First-principles data

substitutional Cl at the Al site of the Σ5 (310)[001] symmetric tilt grain boundary in CsCl-type RhAl, on the Al site under the strongest compression, 1 solute/0.84 nm² by r2SCAN (remark: not checked against measurements) => segregation energy from a substitutional site in bulk RhAl (negative if bound) 0.24 eV